At the r2SCAN+rVV10 level, an unsupported 6-cation-layer ZrO₂ (110) slab cleaved from the tetragonal P42/nmc phase (indexed in a 3.6 × 3.6 × 5.2 Å basis, double-sided replacement of oxygen with NH, 2 per side per 26 Å² cell) (remark: not checked against measurements; it may have no barrier to the lower form; sensitive to the arrangement of H; only metastable) shows an abs. face-to-face vacuum-level offset of 0.01 eV and a change in ionization potential relative to the bare film (from the bulk VBM, averaged over both surfaces) of -1.90 eV.
According to transition-state theory on HSE06-D3(BJ)//r2SCAN+rVV10, the reaction O-H* + SiMe3(NMe2) → O-SiMe3* + HNMe2 (SiMe3(NMe2) = (dimethylamino)trimethylsilane) on β-Si₃N₄(0001) surface with OH and NH densities of 6.0 and 6.0 nm⁻², respectively (lateral cell area 1.50 nm², under 10 Pa of gas) (remark: not checked against measurements; the slab has a lower form) has an Arrhenius activation energy for desorption of the gaseous product at 250 °C of 0.37 eV and a log10 of the rate coefficient for desorption of the gaseous product in s⁻¹ at 250 °C of 12.7.
At the transition-state theory on rev-vdW-DF2//r2SCAN+rVV10 level, the reaction O-H* + HfCp2Cl2 → O-Hf(C5H5)2Cl* + HCl (HfCp2Cl2 = dichlorobis(cyclopentadienyl)hafnium) on amorphous SiO₂ with 4.1 OH/nm² (lateral cell area 1.45 nm², under 10 Pa of gas) (remark: this method missed its lab check on sticking probabilities; a lower path may exist; one patch of a glass that a learned potential made; the adsorbed and transition states count from slightly different forms of the surface; the slab has a lower form) shows an Arrhenius activation energy at 250 °C, relative to the adsorbed state of 0.85 eV and a log10 of the rate constant from the adsorbed state in s⁻¹ at 250 °C of 3.1.
According to r2SCAN meta-GGA, Ir (#225) (fully relaxed (001)[100] shear deformation) (remark: this method missed its lab check; in r2SCAN an instability sets in before the peak) has an ideal shear strength τ_max (first peak of true stress vs. strain) of 26.8 GPa and an ideal-strength-to-shear-modulus ratio of 0.097.
At the r2SCAN meta-GGA level, the Σ3 (111)[1-10] symmetric tilt grain boundary in bcc Mo (pulled along its normal at 0 K with the lateral lattice held, 30-site bicrystal 4.5 Å across at its narrowest with boundaries 14 Å apart, 450 eV cutoff, strain counted from the clean bicrystal's length) shows a distance between the Mo-Mo neighbours that the load stretches most (at 0% strain) of 2.86 Å and a radius of the largest empty sphere between nuclei at 0% strain of 2.1 Å.
At the HISS level, one F atom replacing one O atom in a-InGaZnO₄ (fourfold-coordinated O site, originally 1.86 Å from Ga, 2.17 Å from In, 2.18 and 2.19 Å from two Zn) (remark: a learned potential made the glass; not checked against measurements; one site in one model) shows an E_CBM - E(+1/-1) of -0.33 eV.
At the RPBE//PBE0-D3(BJ) level, the gas-phase reaction Ta(CH3)3Cl2 → Ta(CH2)(CH3)Cl2 + CH4 (remark: the same calculation in ωB97M-V missed its lab check on main-group barriers) shows an activation enthalpy at 298 K (one step) of 148.1 kJ/mol.
According to optB88-vdW//r2SCAN+rVV10, H2 adsorbed on bare NiSi(010), in the setting Pnma, whose b is the shortest axis (1.13 nm² cell) (remark: not checked against measurements; the slab has a lower form) has a molecular ΔE_ads (negative for binding) of -0.10 eV.
According to r2SCAN ΔSCF on r2SCAN+rVV10 geometries, a surface Ti atom (bonded to 5 N, and to Cl of the adsorbate; level with the adsorbate-free surface's top heavy atom; one of 5 alike) beside the adsorbed product of the step MoCl5 → MoCl4* + Cl* on clean TiN(100) surface (adsorbed at a surface density of 0.86 × 10¹⁴ per cm²) (remark: its lab check passed, but had no case like this; the product may have lower forms) has a titanium 2p3/2 core-electron binding energy shift (ΔCEBE) from the same level in the substrate of -0.29 eV, an initial-state Ti 2p3/2 chemical shift referenced to the substrate signal of 0.38 eV and a Ti 2p3/2 core-level shift from the substrate line (final-state part only) of -0.67 eV.
According to r2SCAN ΔSCF, an Al atom (bonded to 6 O at 1.79 to 2.27 Å; 3.9 Å into the amorphous Al2O3 from the electrode's outer plane) in a stack of a-Al₂O₃ with Pt(111) top and bottom electrodes (remark: atoms' shifts narrowly missed their lab check; one small model of the interface; the oxide's binding energies are probably too high) has an Al 2p BE (vs. EF, calibrated to one measured line) of 73.94 eV.
According to PBEsol ΔSCF on r2SCAN+rVV10 geometries, a Si atom (in C3H9Si; bonded to 3 C, and to O of the surface) of the adsorbed product of the step SiMe3(NMe2) → SiMe3* + NMe2* on bare hexagonal La₂O₃(0001) surface (adsorbed at a surface density of 0.83 × 10¹⁴ per cm²) (remark: not checked against measurements; the product may have lower forms; a little less sure, as it converged slowly) has a chemical shift of the silicon 2p3/2 binding energy relative to Si with one N and 3 C neighbours in N,N-dimethyltrimethylsilylamine vapour of -0.50 eV.
At the r2SCAN+rVV10 level, monoclinic P21/c ZrO₂ with 3.12% cation-site Mg doping and 1.56% of O sites vacant for charge compensation (epitaxially strained to the (001) plane of the polar phase at 0% biaxial strain, in its own lowest-energy orientation, single Zr₃₁MgO₆₃ SQS) shows a mean Bader net atomic charge on magnesium of 1.77 e, a mean Bader net atomic charge on zirconium of 2.68 e and a mean Bader net atomic charge on oxygen of -1.34 e.
According to HISS, Cl on O's site in amorphous In2O3 (at an O site originally bonded to In at 2.09 Å, In at 2.14 Å, In at 2.21 Å, In at 2.27 Å) (remark: a learned potential made the glass; not checked against measurements; one site in one model; includes a lasting rearrangement of the glass; a lower form of another sort isn't counted) has an E_CBM - E(+1/-1) of -0.87 eV.
According to r2SCAN meta-GGA, a Zn atom (bonded to 4 O; 3.59 Å from the defect) at an O vacancy holding two H (charge +2; as one H on metal and a hydroxyl; the missing O was bonded to 1 In and 3 Zn; nearest metals Zn at 2.0 Å, Zn at 2.0 Å, In at 2.1 Å, Zn at 2.4 Å and Zn at 3.6 Å) in amorphous 1:1:2 indium-gallium-zinc oxide (remark: such values missed their lab check; a learned potential made the glass) has a nuclear quadrupole coupling constant C_Q of ⁶⁷Zn of -25.4 MHz and an asymmetry parameter of the nuclear quadrupole interaction of 0.56.
According to DLPNO-CCSD(T)/CBS//B3LYP-D4 plus ωB97M-V/SMD solvation, the aqueous cleavage of the Si-N bond of Si(OH)2-NH in the ring Si(OH)2NH(SiH2NH) (a cluster model of silicon nitride) by F⁻ (3 added explicit waters, c(etchant) = 1 mol/L, along the associative path) (remark: this method missed its lab check; the change with temperature is unreliable; ωB97M-V's Si-N barriers are far below those from measured etch rates) has a log10 k (Eyring, per bond, k in s⁻¹, 80 °C, 1 M etchant) of 5.5.
According to rev-vdW-DF2//r2SCAN+rVV10, the reaction InMe3 → InMe2* + Me* (dissociative adsorption) on Ru(0001) surface, no adsorbates or surface termination groups (A = 1.01 nm² per surface cell) (remark: not checked against measurements) has a reaction energy ΔE, separated reactants → product of -2.57 eV and a ΔE_rxn from the separated reactants to the product, at the most favourable site found of -2.67 eV.
According to ωB97M-V//ωB97X-D3(BJ), the gas-phase dissociative ionization e⁻ + tBuCOOH → (CH3)3CCO2⁺ (as loosely held pieces) + H + 2 e⁻ (parent molecule: pivalic acid) has an Eth (thermochemical, 0 K) of 10.22 eV.
At the TASK on r2SCAN geometries level, Si₃Ge (space group P-4m2) in which Bi replaces 6.25% of the Ge atoms (7.5×10²⁰ cm⁻³) (chemically ordered alloy, periodic neutral impurities, r2SCAN lattice of the undoped host, spin-orbit coupling neglected) (remark: not checked against measurements) shows an energy of the conduction valley at 0.33 of the way from Γ to Z relative to the band edge (undoped host) of 0.254 eV and a change on doping in the energy of the conduction valley at 0.33 of the way from Γ to Z relative to the band edge of 0.130 eV.
According to HSE06 on r2SCAN geometries, a Zn atom (bonded to 4 O; 3.32 Å from the defect) at interstitial H (charge -1; as H on metal; nearest metals Zn at 1.7 Å, In at 1.8 Å, Ga at 2.8 Å, In at 3.2 Å and Zn at 3.2 Å) in amorphous In-Ga-Zn oxide (In:Ga:Zn = 1:3:2) (remark: such values missed their lab check; a learned potential made the glass; the structure isn't a minimum in HSE06; usually not the lowest form at this charge; the sign means little, as η is near 1) has a nuclear quadrupole coupling constant C_Q of ⁶⁷Zn of 24.4 MHz.
At the HSE06 hybrid DFT level, a-HfO₂/a-InGa₃Zn₂O₈ interface with a nearby oxygen vacancy (5.5 Å into the amorphous HfO2 from interface 2, total charge +2, reaction: H in the O vacancy + H on a nearby anion → the vacancy + H2) (remark: one path at one site in one model; not checked against measurements) shows an Ea,fwd of 1.79 eV, a back-reaction barrier, Eb,rev of 0.06 eV and a reaction energy ΔEr (EFS − EIS) of 1.73 eV.
According to RPBE on r2SCAN geometries, Co impurity in Mo₂C (#60) (chemical potentials bounded by the elemental phases or spontaneous vacancy formation, competing compounds not considered) (remark: the same calculation in r2SCAN missed its lab check; this route is in doubt) has a Q (V_Mo mechanism, equilibrium, Mo-rich, from the most stable site) of 4.72 eV and a C-rich equilibrium activation enthalpy of diffusion via V_Mo, with its most stable site as the zero of energy of 4.45 eV.
At the r2SCAN meta-GGA level, an O atom (bonded to 2 In and 1 Ga at 1.83 to 2.14 Å) in amorphous 2:1:1 indium-gallium-zinc oxide (defect-free, melt-quenched sample 4) (remark: such values missed their lab check; a learned potential made the glass) shows a C_Q (e²qQ/h) of ¹⁷O of 6.30 MHz and an asymmetry parameter of the nuclear quadrupole interaction of 0.51.
At the binary-encounter-Bethe (BEB) theory on Hartree-Fock orbitals with an ωB97M-V threshold level, gaseous TiF3(OH) (name: trifluoro(hydroxo)titanium) (remark: not checked against measurements; Hartree-Fock's electronic state may differ from DFT's) shows a σ_ion (total, electron impact, 15 eV) of 0.0870 Å², a σ_ion (total, electron impact, 20 eV) of 0.725 Å², a σ_ion (total, electron impact, 30 eV) of 2.93 Å², a σ_ion (total, electron impact, 50 eV) of 5.34 Å², a σ_ion (total, electron impact, 70 eV) of 6.44 Å² and a σ_ion (total, electron impact, 100 eV) of 7.03 Å².
At the scalar-relativistic ωB97M-V level, a neutral B atom interacting with a neutral Pd atom in vacuum (lowest electronic state found, head-on collision, vs. center-of-mass energy) (remark: not checked against measurements) shows a r_min at 1 eV of 1.341 Å, a r_min at 3 eV of 1.282 Å, a r_min at 10 eV of 1.156 Å, a r_min at 30 eV of 0.991 Å, a r_min at 100 eV of 0.787 Å and a r_min at 300 eV of 0.589 Å.